Simulation summary

- alpha-Al2O3 in R-3c, ruthenium at an interstitial site (Ru_i), charge +1, spin 1/2, about Ci symmetry, nucleus: Al with 6 O at 1.81 to 2.13 Å and 1 Ru at 2.24 Å, 2.24 Å from the atom with the most spin, mean of 2 alike: HSE06 ²⁷Al C_Q -7.38 MHz, electric field gradient asymmetry parameter 0.04, Voronoi atomic spin population ρ -0.003 electrons, local s-channel spin population (PAW-sphere projection) -0.002 electrons, atomic p spin population ρ_p (PAW sphere) -0.002 electrons, integrated d spin density inside the atomic PAW sphere -0.001 electrons
- wurtzite AlN in P63mc, Re on Al's site, charge +3, spin 1/2, about Cs symmetry, nucleus: Al with 4 N at 1.84 to 1.98 Å, 3.22 Å from the atom with the most spin, mean of 2 alike: r²SCAN on HSE06 geometries ²⁷Al C_Q 11.0 MHz, Voronoi atomic spin population ρ 0.011 electrons